## Co2GeSi [P21], (001) surface, 9.1 Å film
PBE results
average nearest-neighbor distance ⟨dNN⟩: 2.295 angstrom
film thickness t from the outermost nuclear positions: 8.399 angstrom
smallest interatomic separation: 2.219 angstrom